Simulation summary

| Crystal | Symmetry | Case | Theory | Remark | Result |
|---|---|---|---|---|---|
| Bi2Se2S | R3m, rhombohedral | vanadium-on-Bi substitution, Wyckoff position 3a (0, 0, 0.2) | hybrid DFT (HSE06) | - | transition level above valence band (+2/+1) 0.05 eV; transition level below conduction band (+2/+1) 1.06 eV; transition level above valence band (+1/0) 0.16 eV; transition level below conduction band (+1/0) 0.95 eV; transition level above valence band (0/-1) 0.75 eV; transition level below conduction band (0/-1) 0.36 eV |
| B2 TiCo | Pm-3m, cubic | - | rVV10 | - | net magnetic moment 0.43 μB per atom |
| TaNbPdPt | P4mm, tetragonal | - | DFT (r2SCAN) | - | field gradient Vzz (Pt) -21.8 ×10²¹ V/m²; field gradient's asymmetry (Pt) 0.00 |
| cubic GaSb (100)/tetragonal InGaSb2 (001) [zincblende (100)] stack, coincidence cell 4 | - | - | r²SCAN+rVV10 | not checked against measurements | valence offset (film less substrate) -0.05 eV |
| Sr4InP | P4/mmm, tetragonal | - | DFT (r2SCAN) | - | quadrupole coupling size (In) 142 MHz; highest NQR line (In) 23.6 MHz; field gradient Vzz (P) -0.62 ×10²¹ V/m²; field gradient's asymmetry (P) 0.00 |
| VFeCo4Ga2 | R-3m, rhombohedral | - | r²SCAN with spin–orbit coupling | - | orbital moments (spins along c, Fe) 0.049 μB; orbital moments (spins along a, Fe) 0.046 μB |
| RuAl2 | Fddd | C on Al's site | DD-RSH-CAM | further charges may be stable | transition level above valence band (-1/-2) 0.13 eV; transition level below conduction band (-1/-2) 0.24 eV |
| WCoPt2 | I4/mmm | - | r²SCAN with spin–orbit coupling | - | orbital moments (spins along [0 −0.03 1], Co) 0.088 μB; orbital moments (spins along [0 −0.03 1], Pt) 0.000 μB; orbital moments (spins along [0 1 0.01], Co) 0.059 μB; orbital moments (spins along [0 1 0.01], Pt) 0.005 μB |
| two-layer pseudowollastonite (CaSiO3) | - | valence-band holes | HSE06 with spin–orbit coupling | - | highest power factor over relaxation time (300 K) 11 ×10¹⁰ W/(m K² s); highest power factor over relaxation time (600 K) 17 ×10¹⁰ W/(m K² s); highest power factor over relaxation time (900 K) 18 ×10¹⁰ W/(m K² s) |
| Nb4AlC3 MAX phase | - | - | HSE06 with spin–orbit coupling | - | undoped Seebeck coefficient with scattering by density of states (300 K) 1 μV/K; undoped Seebeck coefficient with scattering by density of states (600 K) -2 μV/K; undoped Seebeck coefficient with scattering by density of states (900 K) -8 μV/K |
| C2/m CuAl(11-2) on I41md NbAs(001) | - | - | r²SCAN+rVV10 | the work of separation and contact potential missed their lab checks | work of separation 1.63 J/m²; contact potential -0.12 eV |
| Li2HfO3 | C2/c, monoclinic | Li antisite on the Hf site, growth conditions most conducive to defect formation | r²SCAN with HSE06 band edges | - | formation energy with Fermi level in mid gap -0.65 eV |
| MnP2S8 | P-1 | - | r²SCAN+rVV10 | - | electron mass within layers 5.8 m_e; electron density of states mass 7.1 m_e; effective density of conduction states at 300 K 4.7e+20 per cm³; distance to the next conduction band of its spin 0.41 eV; hole mass 1.8 m_e; hole mass within layers 1.5 m_e |
| In3CrS6 | R3, rhombohedral | - | r²SCAN with spin–orbit coupling | - | orbital moments (spins along [−0.10 1 0.14], Cr) -0.019 μB; orbital moments (spins along [0.65 1 −0.64], Cr) -0.019 μB |
| hexagonal CrH | P63/mmc | - | r²SCAN+rVV10 | - | isotropic Poisson's ratio 0.110 |
| Mg5PdAu2 | Pbam, orthorhombic | Mössbauer hyperfine parameters of 197Au | DFT (r2SCAN) | - | quadrupole splitting (Au) 0.88 mm/s; field gradient Vzz (Au) 8.05 ×10²¹ V/m²; field gradient's asymmetry (Au) 0.45 |